1. monoclinic C₇H₆N₂O₅ [No. 9]: r²SCAN+rVV10 splitting of the top two valence bands 0.00 eV
2. monoclinic BaMgGeS₄ [No. 11]: r²SCAN+rVV10 splitting of the top two valence bands 0.69 eV
3. monoclinic K₄CdO₃ [No. 9]: r2SCAN meta-GGA splitting of the top two valence bands 0.03 eV
4. triclinic C₉H₂₀O₄S₂ [No. 2]: r²SCAN+rVV10 splitting of the top two valence bands 0.01 eV
5. monoclinic C₇H₈N₂O [No. 4]: r²SCAN+rVV10 splitting of the top two valence bands 0.00 eV
6. monoclinic Ca₃Sn₂Si₄O₁₄ [No. 15]: r2SCAN meta-GGA splitting of the top two valence bands 0.00 eV
7. orthorhombic Na₂LiF₃ [No. 71]: r2SCAN meta-GGA splitting of the top two valence bands 0.00 eV
8. Ge3Te2Se [Pmmn]: r²SCAN+rVV10 splitting of the top two valence bands 0.11 eV